Simulation summary

formula  case  functional  remark  result
an O vacancy holding one H in amorphous InGaZnO4  mean over sites  HISS  a learned potential made the glass; not checked against measurements  reaction energy per H of filling the vacancy from H2 gas (negative if favourable) (charge 0 when empty and +1 when filled, Fermi level at the conduction band minimum) -0.37 eV; reaction energy per H of filling the vacancy from H2 gas (negative if favourable) (charge +2 when empty and +1 when filled, Fermi level at the conduction band minimum) -0.95 eV
O vacancy capturing one H in amorphous In-Zn-O (In:Zn = 1:3)  average of 6 sites, each surrounded by 1 In + 3 Zn  HSE06  a learned potential made the glass; not checked against measurements  reaction energy per H of filling the vacancy from H2 gas (negative if favourable) (charge 0 when empty and +1 when filled, Fermi level at the conduction band minimum) -0.70 eV; reaction energy per H of filling the vacancy from H2 gas (negative if favourable) (charge +2 when empty and +1 when filled, Fermi level at the conduction band minimum) -0.40 eV
hydrogen-occupied oxygen vacancy (one H) in a-In-Ga-Zn-O, metal atomic ratio In:Ga:Zn = 2:1:3  site-averaged  r2SCAN  a learned potential made the glass; not checked against measurements  reaction energy per H of filling the vacancy from H2 gas (negative if favourable) (charge 0 when empty and +1 when filled, Fermi level at the conduction band minimum) -0.71 eV; reaction energy per H of filling the vacancy from H2 gas (negative if favourable) (charge +2 when empty and +1 when filled, Fermi level at the conduction band minimum) -0.24 eV
O vacancy capturing one H in amorphous In-Zn-O (In:Zn = 2:1)  average of 7 sites, each surrounded by 3 In + 1 Zn  HSE06  a learned potential made the glass; not checked against measurements  reaction energy per H of filling the vacancy from H2 gas (negative if favourable) (charge +2 when empty and +1 when filled, Fermi level at the conduction band minimum) 0.18 eV
hydrogen-occupied oxygen vacancy (one H) in a-In-Ga-Zn-O, metal atomic ratio In:Ga:Zn = 10:1:1  site with 3 In neighbours, averaged over 4 sites  HSE06  a learned potential made the glass; not checked against measurements  reaction energy per H of filling the vacancy from H2 gas (negative if favourable) (charge +2 when empty and +1 when filled, Fermi level at the conduction band minimum) -0.14 eV
two H sitting in one O vacancy of amorphous Ga-Zn oxide having Ga:Zn = 1:1  site-averaged  DD-PBE0  a learned potential made the glass; not checked against measurements  reaction energy per H of filling the vacancy from H2 gas (negative if favourable) (charge 0 when empty and 0 when filled, Fermi level at the conduction band minimum) 0.07 eV; reaction energy per H of filling the vacancy from H2 gas (negative if favourable) (charge +2 when empty and 0 when filled, Fermi level at the conduction band minimum) -1.08 eV
doubly H-occupied O vacancy in amorphous indium gallium zinc oxide (In:Ga:Zn = 1:1:4)  site-averaged  HSE06  a learned potential made the glass; not checked against measurements  reaction energy per H of filling the vacancy from H2 gas (negative if favourable) (charge 0 when empty and 0 when filled, Fermi level at the conduction band minimum) 0.05 eV; reaction energy per H of filling the vacancy from H2 gas (negative if favourable) (charge +2 when empty and 0 when filled, Fermi level at the conduction band minimum) -0.15 eV
O vacancy capturing one H in amorphous In-Zn-O (In:Zn = 1:5)  site-averaged  HSE06 (relaxed in HSE06)  a learned potential made the glass; not checked against measurements  reaction energy per H of filling the vacancy from H2 gas (negative if favourable) (charge 0 when empty and +1 when filled, Fermi level at the conduction band minimum) -0.68 eV; reaction energy per H of filling the vacancy from H2 gas (negative if favourable) (charge +2 when empty and +1 when filled, Fermi level at the conduction band minimum) -0.50 eV
doubly H-occupied O vacancy in amorphous indium gallium zinc oxide (In:Ga:Zn = 2:1:1)  site-averaged  DD-PBE0  a learned potential made the glass; not checked against measurements  reaction energy per H of filling the vacancy from H2 gas (negative if favourable) (charge 0 when empty and 0 when filled, Fermi level at the conduction band minimum) 0.22 eV; reaction energy per H of filling the vacancy from H2 gas (negative if favourable) (charge +2 when empty and 0 when filled, Fermi level at the conduction band minimum) -0.22 eV
O vacancy capturing one H in amorphous Ga-Zn-O (Ga:Zn = 1:5)  site-averaged  HISS  a learned potential made the glass; not checked against measurements  reaction energy per H of filling the vacancy from H2 gas (negative if favourable) (charge 0 when empty and +1 when filled, Fermi level at the conduction band minimum) -0.07 eV; reaction energy per H of filling the vacancy from H2 gas (negative if favourable) (charge +2 when empty and +1 when filled, Fermi level at the conduction band minimum) -1.58 eV
an O vacancy holding two H in amorphous In-Ga-Zn oxide (In:Ga:Zn = 1:1:2)  mean over sites  r2SCAN  a learned potential made the glass; not checked against measurements  reaction energy per H of filling the vacancy from H2 gas (negative if favourable) (charge 0 when empty and 0 when filled, Fermi level at the conduction band minimum) 0.13 eV; reaction energy per H of filling the vacancy from H2 gas (negative if favourable) (charge +2 when empty and 0 when filled, Fermi level at the conduction band minimum) 0.07 eV